Simulation summary

Crystal; Space group; Case; Functional; Result
NpCe₃Sr₄N₈; R3̄m, No. 166; 237Np Mössbauer resonance; r2SCAN; δ(Np) relative to NpAl₂ -12 mm/s
Na3NpO4(OH)2; Fdd2; 237Np Mössbauer spectrum; r2SCAN; "δ(Np) relative to NpAl₂ -81 mm/s; Np Mössbauer quadrupole coupling constant e²qQ -127.36 mm/s; EFG Vzz (Np) -65.1 ×10²¹ V/m²; (Vxx − Vyy)/Vzz at the Np site 0.29"
NpRh₂K₂S₆; C2/m, No. 12; 237Np Mössbauer resonance; r2SCAN; δ(Np) relative to NpAl₂ -6 mm/s
Np₂Ag₃LiS₆; C2/m, No. 12; 237Np Mössbauer resonance; r2SCAN; δ(Np) relative to NpAl₂ 0.00 mm/s
Np₂PdRbS₄; Cmcm, No. 63; 237Np Mössbauer resonance; r2SCAN; δ(Np) relative to NpAl₂ 17 mm/s
SnNp₃Cs₃Se₈; R3̄m, No. 166; 237Np Mössbauer resonance; r²SCAN+rVV10; δ(Np) relative to NpAl₂ 14 mm/s
MoNpBi₂O₈; C2/m, No. 12; 237Np Mössbauer resonance; r2SCAN; δ(Np) relative to NpAl₂ -50 mm/s
NpPbCs₂S₄; P2/m, No. 10; 237Np Mössbauer resonance; r²SCAN+rVV10; δ(Np) relative to NpAl₂ -2 mm/s
Na2Sr3NpO6; C2/m; 237Np Mössbauer spectrum; r2SCAN; δ(Np) relative to NpAl₂ -8 mm/s
NpHgAg₂O₆; P1̄, No. 2; 237Np Mössbauer resonance; r2SCAN; δ(Np) relative to NpAl₂ -73 mm/s
NpAc₂BaN₅; Immm, No. 71; 237Np Mössbauer resonance; r2SCAN; δ(Np) relative to NpAl₂ -71 mm/s
NpBeP; P63/mmc; 237Np Mössbauer spectrum; r2SCAN; δ(Np) relative to NpAl₂ 16 mm/s
NpTlKCl₆; P3̄1c, No. 163; 237Np Mössbauer resonance; r2SCAN; δ(Np) relative to NpAl₂ -5 mm/s
Na2Np2O7; P21/c; 237Np Mössbauer spectrum; r2SCAN; δ(Np) relative to NpAl₂ -55 mm/s
NpRb₂CsBr₆; P2₁/c, No. 14; 237Np Mössbauer resonance; r2SCAN; δ(Np) relative to NpAl₂ 29 mm/s
Am₂NpO₆; P3̄m1, No. 164; 237Np Mössbauer resonance; r2SCAN; δ(Np) relative to NpAl₂ -13 mm/s
NpRhBa₂S₆; C2/m, No. 12; 237Np Mössbauer resonance; r2SCAN; δ(Np) relative to NpAl₂ -19 mm/s
NpScCaO₆; P3̄1c, No. 163; 237Np Mössbauer resonance; r2SCAN; "δ(Np) relative to NpAl₂ -82 mm/s; Np Mössbauer quadrupole coupling constant e²qQ 65.37 mm/s; EFG Vzz (Np) 33.4 ×10²¹ V/m²; (Vxx − Vyy)/Vzz at the Np site 0.00"
NpBaS₃; Pnma, No. 62; 237Np Mössbauer resonance; r²SCAN+rVV10; δ(Np) relative to NpAl₂ -5 mm/s
C16H16Np; P21/c; 237Np Mössbauer spectrum; r²SCAN+rVV10; δ(Np) relative to NpAl₂ 20 mm/s
Np₂SrK₂O₇; I4/mmm, No. 139; 237Np Mössbauer resonance; r2SCAN; δ(Np) relative to NpAl₂ -36 mm/s
NpSr₂Rb₃S₆; C2/m, No. 12; 237Np Mössbauer resonance; r²SCAN+rVV10; δ(Np) relative to NpAl₂ -19 mm/s
LaNpSn6; P4/mmm; 237Np Mössbauer spectrum; r2SCAN; δ(Np) relative to NpAl₂ 21 mm/s
Cs3Ba2NpS6; C2/m; 237Np Mössbauer spectrum; r²SCAN+rVV10; δ(Np) relative to NpAl₂ -19 mm/s
NpZnRbTe₃; Cmcm, No. 63; 237Np Mössbauer resonance; r²SCAN+rVV10; δ(Np) relative to NpAl₂ 24 mm/s
NpAsSe; P21/m; 237Np Mössbauer spectrum; r2SCAN; δ(Np) relative to NpAl₂ 23 mm/s
NpCsBS₄; P2₁/m, No. 11; 237Np Mössbauer resonance; r2SCAN; δ(Np) relative to NpAl₂ 1 mm/s
NpAgCsSe₃; Cmcm, No. 63; 237Np Mössbauer resonance; r²SCAN+rVV10; δ(Np) relative to NpAl₂ 4 mm/s
Np₂NaK₃Se₆; C2/m, No. 12; 237Np Mössbauer resonance; r²SCAN+rVV10; δ(Np) relative to NpAl₂ 1 mm/s
Np₂CoRbS₄; Cmcm, No. 63; 237Np Mössbauer resonance; r2SCAN; δ(Np) relative to NpAl₂ 23 mm/s
Rb2Ag2NpTe4; C2/m; 237Np Mössbauer spectrum; r²SCAN+rVV10; δ(Np) relative to NpAl₂ 8 mm/s
NaTl3Np2S6; C2/m; 237Np Mössbauer spectrum; r²SCAN+rVV10; δ(Np) relative to NpAl₂ -3 mm/s